{"formula": "a-SiO2 slab with 4.1 surface OH per nm²", "case": "reaction O-H* + HfCl4 → O-HfCl3* + HCl, 10 Pa gas pressure, 1.45 nm² cell", "xc": "transition-state theory on optB88-vdW//r²SCAN+rVV10", "remark": "not checked against measurements; one patch of a glass that a learned potential made; the slab has a lower form", "E_a for desorption of the gaseous product (Arrhenius, 250 °C) [eV]": 0.41, "log10(k_des/s⁻¹) of the gaseous product at 250 °C": 11.7}